DFT results

[transition-state theory on optB88-vdW//r2SCAN+rVV10] bare Ru(0001), reaction [C4H9S]* + HfCp2Cl2 → Cl* + [C4H9S]Hf(C5H5)2Cl (HfCp2Cl2 = dichlorobis(cyclopentadienyl)hafnium) at a full inhibitor layer of butanethiol (bound by BuSH → C4H9S* + ½ H2; 5.7 per nm²), 1.57 nm² cell, gas at 10 Pa (remark: not checked against measurements; from a constrained structure, not a true saddle; with estimated vibrations): log10 of the surface reaction rate constant relative to the adsorbed state, k in s⁻¹, T = 250 °C = -62.2
[transition-state theory on ωB97M-V//r2SCAN+rVV10] amorphous Al₂O₃ with 7.2 OH/nm², reaction Mo(CO)6 → Mo(CO)5* + CO at a full inhibitor layer of pivalic acid (bound by tBuCOOH + OH* → C5H9O2* + H2O; 3.6 per nm²), supercell area 1.11 nm², p_gas = 10 Pa (remark: not checked against measurements; from a constrained structure, not a true saddle; one patch of a glass that a learned potential made; the slab has a lower form; with estimated vibrations): log10 of the surface reaction rate constant relative to the adsorbed state, k in s⁻¹, T = 250 °C = -43.7
[transition-state theory on ωB97M-V//r2SCAN+rVV10] amorphous HfO2 with 6.7 OH per nm², reaction Hf(NMe2)4 → HfC8H24N4(H)* (in which the surface's O-H bond parts, with what it took from the surface in brackets; Hf(NMe2)4 = tetrakis(dimethylamido)hafnium) at a full inhibitor layer of butylphosphonic acid (bound by BuPO3H2 + OH* → PC4H10O3* + H2O; 3.3 per nm²), 1.19 nm² cell, gas at 10 Pa (remark: not checked against measurements; an unconfirmed saddle; one patch of a glass that a learned potential made; with estimated vibrations): log10 of the surface reaction rate constant relative to the adsorbed state, k in s⁻¹, T = 250 °C = -2.2
[transition-state theory on rev-vdW-DF2//r2SCAN+rVV10] SiOCH model surface of methylated a-SiO₂ (2.8 Si-CH₃/nm², 1.4 OH/nm²), reaction O-[C4H12NSi]* + Ru(EtCp)(dmpd) → O-Ru(EtCp)* + [C4H12NSi]dmpd (Ru(EtCp)(dmpd) = (2,4-dimethylpentadienyl)(ethylcyclopentadienyl)ruthenium) at a full inhibitor layer of bis(dimethylamino)dimethylsilane (bound by SiMe2(NMe2)2 + H* → SiC4H12N* + C2H7N; 0.7 per nm²), supercell area 1.45 nm², p_gas = 10 Pa (remark: not checked against measurements; a higher saddle may lie on the way; one patch of a glass that a learned potential made; the slab may have a lower form; with estimated vibrations): log10 of the surface reaction rate constant relative to the adsorbed state, k in s⁻¹, T = 250 °C = -17.4
[transition-state theory on HSE06-D3(BJ)//r2SCAN+rVV10] amorphous Si₃N₄ with 4.3×10¹⁴ cm⁻² NH₂ and 4.3×10¹⁴ cm⁻² NH, reaction N-H* + MoCl5 → N-MoCl4* + HCl at a full inhibitor layer of acetylacetone (enol) (bound by Hacac + NH2* → C5H7O2* + NH3; 3.4 per nm²), supercell area 1.16 nm², p_gas = 10 Pa (remark: not checked against measurements; from a constrained structure, not a true saddle; its edge-sharing tetrahedra may be unusually reactive; one patch of a glass that a learned potential made; the slab has a lower form; with estimated vibrations): log10 of the surface reaction rate constant relative to the adsorbed state, k in s⁻¹, T = 400 °C = -35.0
[transition-state theory on rev-vdW-DF2//r2SCAN+rVV10] bare W(110) surface, reaction Mo(NtBu)2(NMe2)2 → Mo(NtBu)(NMe2)2* + NtBu* (Mo(NtBu)2(NMe2)2 = bis(tert-butylimido)bis(dimethylamido)molybdenum) at a full inhibitor layer of 3-hexyne (bound by hexyne → C6H9* + ½ H2; 3.4 per nm²), supercell area 1.48 nm², p_gas = 10 Pa (remark: not checked against measurements; from a constrained structure, not a true saddle; its electronic state is in doubt; with estimated vibrations): log10 of the surface reaction rate constant relative to the adsorbed state, k in s⁻¹, T = 250 °C = -63.6
[transition-state theory on optB88-vdW//r2SCAN+rVV10] wurtzite CoO(0001) with 5.7 bridging OH per nm² (a model of cobalt's native oxide), reaction Ru(tmm)(CO)3 → Ru(tmm)(CO)2* + CO (Ru(tmm)(CO)3 = tricarbonyl(trimethylenemethane)ruthenium) at a full inhibitor layer of acetic acid (bound by AcOH + OH* → C2H3O2* + H2O; 5.7 per nm²), 1.40 nm² cell, gas at 10 Pa (remark: not checked against measurements; from a constrained structure, not a true saddle; this method nearly closes the oxide's gap; with estimated vibrations): log10 of the surface reaction rate constant relative to the adsorbed state, k in s⁻¹, T = 250 °C = -37.5
[transition-state theory on rev-vdW-DF2//r2SCAN+rVV10] pristine (100) surface of TiN, reaction ZrCl4 → ZrCl3* + Cl* at a full inhibitor layer of butanethiol (bound by BuSH → C4H9S* + ½ H2; 5.6 per nm²), less one molecule per cell,, supercell area 1.78 nm², p_gas = 10 Pa (remark: not checked against measurements; an unconfirmed saddle; its electronic state is in doubt; the inhibitors move aside, over an unknown barrier; the reference layer relaxed to a lower form; with estimated vibrations): log10 of the surface reaction rate constant relative to the adsorbed state, k in s⁻¹, T = 250 °C = -1.8